DFT results

aqueous conversion of [InF5(H2O)]²⁻ (octahedral, singlet) to [InF5]²⁻ (trigonal bipyramidal, singlet), atom balance closed with H2O(liq) by PBE0-D3(BJ)/SMD//B3LYP-D4 with no outer waters (remark: not checked against measurements) => standard Gibbs free energy change at 25 °C -1.3 kJ/mol
gas-phase reaction GeH → Ge + H by a collision-limit estimate on PBE0-D3(BJ) (remark: not checked against measurements) => log10 k∞ (s⁻¹), upper bound, 200 °C -14.4, log10 k∞ (s⁻¹), upper bound, 300 °C -9.3, log10 k∞ (s⁻¹), upper bound, 400 °C -5.7
SiPh(OMe)3 adsorbed on bare α-MoO3(010), non-dissociative adsorption, θ = 0.77 nm⁻² by ωB97M-V//r2SCAN+rVV10 (remark: not checked against measurements) => electronic adsorption energy ΔE_ads, exothermic negative -0.60 eV
SiF3-NHSi(OH)3 + HF reaction in water (Si–N bond breaking, silicon nitride cluster model), explicit solvation by 3 further H2O, 1 mol dm⁻³ etchant, by an associative mechanism by ωB97M-V/SMD//B3LYP-D4 (remark: this method missed its lab check; ωB97M-V's Si-N barriers are far below those from measured etch rates) => ΔG‡ at 25 °C (maximum rise in G from the reactants or any prior minimum) 35.6 kJ/mol, log10 of the Eyring rate constant per bond (s⁻¹) at 25 °C and 1 M etchant 6.5
Ru-Al compound RuAl (Pm-3m, #221), substrate-free layer, 0.63 nm thick, parallel to the (110) plane, 3 atomic planes, ordered array of 7.9 N adatoms per nm² on the upper surface, at 300 K, current flow in the [001] direction by DFT (r2SCAN) (remark: not checked against measurements) => width-normalised ballistic conductance for a chemical potential shift of -0.2 eV 8.09 G₀/nm, width-normalised ballistic conductance for a chemical potential shift of -0.1 eV 8.05 G₀/nm, width-normalised ballistic conductance for a chemical potential shift of +0.1 eV 4.68 G₀/nm, width-normalised ballistic conductance for a chemical potential shift of +0.2 eV 5.49 G₀/nm
intact O2 molecule in the interstitial space of amorphous In–Ga–Zn oxide (In/Ga/Zn = 4/1/1), average over sites adjacent to voids by HSE06 (relaxed in HSE06) (remark: a learned potential made the glass; not checked against measurements, and a related check on crystals missed) => U_eff 0.20 eV
HfSi2 (Cmcm), interstitial Hf by PBEsol + transition-state theory with r2SCAN vibrations (remark: the same calculation in r2SCAN missed its lab check on diffusion in compounds; its lowest form is Hf on Si's site plus Si interstitial; a lower path may exist) => log₁₀ of the defect's own diffusivity parallel to a (cm²/s, not multiplied by defect concentration) at 300 °C -11.4
S substituting for Al at the coincidence interface of Al3Sc(111) with Ru(0001), one solute atom per 0.87 nm², matched at 3:13 surface cells, rotated by 16.1°, Ru strained by 2.7% and 2.7% by DFT (PBEsol) (remark: not checked against measurements; an idealized interface, with no sites tried inside the Ru; the two sides sheared, so it depends on the coverage) => ΔE_seg for the lowest-energy segregation site, bulk Al3Sc substitutional reference (negative = attractive) -0.95 eV